Cs2RbHgH4F [I4/mcm]; DD-RSH-CAM with spin-orbit coupling; theoretical excess of the least direct gap over the band gap by DD-RSH-CAM: 0.00 eV
BaZr2SnO6 [R3m, #160]; DD-RSH-CAM with spin-orbit coupling; theoretical excess of the least direct gap over the band gap by DD-RSH-CAM: 0.35 eV
Ga2SnI4 [C2/m, #12]; DD-RSH-CAM with spin-orbit coupling; theoretical excess of the least direct gap over the band gap by DD-RSH-CAM: 0.10 eV
Hg2P2O7·2H2O [P-1]; DD-RSH-CAM with spin-orbit coupling; theoretical excess of the least direct gap over the band gap by DD-RSH-CAM: 0.07 eV
wurtz-stannite Li2CdSiS4; DD-RSH-CAM with spin-orbit coupling; theoretical excess of the least direct gap over the band gap by DD-RSH-CAM: 0.03 eV
Hg3SbS4Cl [P63mc]; DD-RSH-CAM with spin-orbit coupling; theoretical excess of the least direct gap over the band gap by DD-RSH-CAM: 0.33 eV
LiZnAs [P4/nmm, #129]; DD-RSH-CAM with spin-orbit coupling; theoretical excess of the least direct gap over the band gap by DD-RSH-CAM: 0.27 eV
Hg2WTe2O8 [P-1, #2]; DD-RSH-CAM with spin-orbit coupling; theoretical excess of the least direct gap over the band gap by DD-RSH-CAM: 0.00 eV
ThCdAsN [P4/nmm, #129]; DD-RSH-CAM with spin-orbit coupling; theoretical excess of the least direct gap over the band gap by DD-RSH-CAM: 0.00 eV
LaZnPO [R-3m]; DD-RSH-CAM with spin-orbit coupling; theoretical excess of the least direct gap over the band gap by DD-RSH-CAM: 0.02 eV
Ag2InAlTe4 [I-4, #82]; DD-RSH-CAM with spin-orbit coupling; theoretical excess of the least direct gap over the band gap by DD-RSH-CAM: 0.00 eV
ZnTe [F-43m, #216]; DD-RSH-CAM with spin-orbit coupling; theoretical excess of the least direct gap over the band gap by DD-RSH-CAM: 0.00 eV